We ran r2SCAN on interstitial O near the interface of amorphous Al2O3 on amorphous InGaZn4O7 (1.4 Å into the amorphous Al2O3 from interface 2, bonded to 2 Al + 1 In at charge +1, bonded to 2 Al + 1 In at charge -2) (remark: one site in one model; shallow levels aren't counted; the defect moves or rebonds away from this site; its depth differs with its charge) and found that its thermodynamically stable charge state with EF at the valence band maximum of amorphous InGaZn4O7 is 0.00 e and its equilibrium defect charge in the n-type limit, EF = EC of amorphous InGaZn4O7 is -2 e. We ran TASK on H added to a Zn vacancy near the interface of amorphous HfO2 on amorphous InGaZn4O7 (2.2 Å into the amorphous InGaZn4O7 from interface 1) (remark: one site in one model; shallow levels aren't counted; the passivant doesn't stay bonded at the defect; the defect moves or rebonds away from this site; includes a wider rearrangement of the stack; its depth differs with its charge) and found that its thermodynamically stable charge state with EF at the valence band maximum of amorphous InGaZn4O7 is 2 e and its equilibrium defect charge in the n-type limit, EF = EC of amorphous InGaZn4O7 is -1 e.